When a (1 0 0)-oriented BaInP surface in P4/nmm, tetragonal (film thickness 11.3 Å) is calculated with PET-OMAD-S (machine-learned potential), the γ_surf is 0.5 J m-2.

When Ba5Bi3O in Fmmm, orthorhombic is calculated with DFT-HSE06, the electronic DOS in a window of about ±0.4 eV centered on the Fermi energy is 0.218 states/eV per atom.

We ran DFT (LDA) on a (1 0 0)-oriented In4GaAs4Sb surface in I-4m2, tetragonal (film thickness 4.3 Å) and found that its ionization potential (IP) is 4.9 eV.

When Fe3Ga2Si4 in Cmcm, orthorhombic is calculated with DFT-PBEsol, the heat of formation is -0.4 eV atom⁻¹.

When neutral V_Pd (next to 12 Pd) in RhPd7 in Fm-3m, cubic (in the rhodium-rich limit, using a cell of 32 atoms) is calculated with DFT-HSE06 (remark: doubtful: it includes the strain energy of another functional's geometry), the formation energy E_f is 1.3 eV.

We ran SG4 on a (0 0 1)-oriented PtCu5Zn6 surface in Immm, orthorhombic (film thickness 11.5 Å) and found that its work function φ is 4.5 eV.

When Co substituting for Pd in B19 TiPd in Pmma (12.5% Co) is calculated with DFT-PBEsol, the electronic DOS in a window of about ±0.4 eV centered on the Fermi energy is 1.138 states/eV per atom.

We ran DFT-HSE06 on a (1 0 0)-oriented Ga3Al2Sb5 surface in C2, monoclinic (film thickness 14.5 Å) and found that its ionization potential (IP) is 5.1 eV.

When the (100) surface of Pd3InSn in C2/m (9.7 Å film) is calculated with DFT-PBEsol, the γ_surf is 1.0 J m-2.

When Ge_Sb in Ti4C2SbP in P-6m2, hexagonal (1/4 substitution) is calculated with DFT (LDA) (remark: doubtful: it includes the strain energy of another functional's geometry), the substitution energy E_sub is -0.7 eV.

We ran HSE06+D3(BJ) on P_Sb (3-fold site) in Sb2AsSe2 in C2/m, monoclinic (1/12 substitution) and found that its theoretical max. energy gap near EF is 0.403 eV and its theoretical HOMO-LUMO gap is 0.403 eV.

We ran DFT-r2SCAN on the (110) surface of TiRuO3 in P21/m (10.8 Å film) and found that its theoretical minimum direct band gap is 0.684 eV.